Calculated properties

[r2SCAN] cubic yttrium sesquioxide in Ia-3, No. 206, complex of a substitutional Al impurity at the Y site and a substitutional F impurity at the O site, charge state -1, at the Y site coordinated by 6 O at 2.25–2.33 Å: Bader effective charge of an individual Y atom at a distance of 3.6 Å from the defect center = 2.21 e, Bader effective charge of an individual Y atom at a distance of 3.7 Å from the defect center = 2.20 e, O Bader charge (mean of 2 atoms, 3.8 Å from defect centre) = -1.47 e, Bader effective charge of an individual O atom at a distance of 4.1 Å from the defect center = -1.47 e, Bader effective charge of an individual Y atom at a distance of 4.1 Å from the defect center = 2.11 e, Bader effective charge of an individual Y atom at a distance of 4.3 Å from the defect center = 2.09 e